Simulation summary

At the HSE06 level, B<sub>4</sub>AlSb<sub>2</sub>PAs<sub>2</sub> (space group Imm2, #44) (remark: doubtful: it includes the strain energy of another functional's geometry) shows a formation enthalpy of 0.07 eV per atom.